## vanadium disilicide [Fddd], same cell size and shape as TiSi2
HSE06 results
remark: without LO-TO splitting
highest zone-center phonon frequency: 431 cm⁻¹

## Ti3Cu4Si2 [P-62m]
PBEsol results
bulk modulus: 163 GPa

## PtNi2Si3 [P4/mmm]
PET-OMat-S (machine-learned potential) results
volume: 12.4 Å³ per atom

## La2NiSb [Amm2]
HSE06 results
remark: without LO-TO splitting
highest zone-center phonon frequency: 161 cm⁻¹

## Mg2PbGeAs4 [I-4]
HSE06 results
volume: 26.9 Å³ per atom

## CaB2SiO6 [R-3]
PBEsol results
theoretical band gap: 5.87 eV

## AcLuTe3 [Cmcm]
r2SCAN results
volume: 34.6 Å³ per atom

## Sc3Ru2Pt [P4/mmm]
r2SCAN results
volume: 16.7 Å³ per atom

## AlZr6Sn [P-6m2]
HSE06 results
remark: doubtful: it includes the strain energy of another functional's geometry
formation energy: -0.34 eV per atom

## ordered In0.2Ga0.8As0.2P0.8 [R3m]
PBEsol results
lowest optical phonon at the zone centre (negative if imaginary): 46.10 cm⁻¹
mean lattice thermal conductivity at 300 K: 28.40 W/(m K)
lattice thermal conductivity across the c axis at 300 K: 32.86 W/(m K)
mean lattice thermal conductivity at 300 K with a single isotope of each element: 29.28 W/(m K)

## Ga8Sb7P [F-43m]
PET-OMAD-S+D3(BJ) (machine-learned potential) results
energy of mixing from GaP and GaSb in the F-43m structure: 24.84 meV/atom

## Pd2AuAl3 [P4/mmm]
r2SCAN results
formation energy: -0.70 eV per atom

## InAl4P3As2 [I-4m2]
r2SCAN+D3(BJ) results
formation energy: -0.60 eV per atom

## Sr2AlAsO6 [Fm-3m], +2% [111] uniaxial strain, lateral dimensions fixed
r2SCAN results
lowest optical phonon at the zone centre (negative if imaginary): 115.1 cm⁻¹
mean electronic relative permittivity: 3.829
long-wavelength refractive index (mean over directions): 1.957

## In4N2PBi [P3m1]
PET-OMat-S (machine-learned potential) results
remark: doubtful: the cell is unstable against strain in DFT
elastic constant C44: 9.67 GPa
Poisson's ratio (Hill average): 0.370
longitudinal speed of sound in a polycrystal: 3.372 km/s
transverse speed of sound in a polycrystal: 1.530 km/s
elastic Debye temperature: 180.7 K

## NaMg2InSe2S2 [Fmm2]
PBEsol results
static dielectric constant: 7.4

## Au3NbSeTe3 [R3m]
optB88-vdW results
formation energy: -0.18 eV per atom

## TiCu2Al [Fm-3m], -1.6% isotropic strain within the (001) plane
HSE06 results
lowest optical phonon at the zone centre (negative if imaginary): 149.0 cm⁻¹

## ZrSnO4 [I-4m2], +2.4% biaxial strain in the (001) plane, other dimensions held
B3PW91 results
theoretical smallest direct gap: 5.072 eV

## SrZnOTe [P63mc], -0.75% isotropic strain within the (10-10) plane
r2SCAN results
theoretical smallest direct gap: 2.500 eV

## CsCu2BiCl6 [R-3]
SevenNet-0 (machine-learned potential) results
remark: without LO-TO splitting
highest zone-center phonon frequency: 256 cm⁻¹

## Cu2ZnI4 [P-42m]
HSE06 results
mean electron effective mass: 0.25 electron masses

## CaSnF6 [P312], 16 GPa
PBEsol results
remark: without LO-TO splitting
highest zone-center phonon frequency: 643 cm⁻¹

## MgRh2NiC [P4/mmm], -0.8% isotropic strain within the (110) plane
HISS results
lowest optical phonon at the zone centre (negative if imaginary): 126.6 cm⁻¹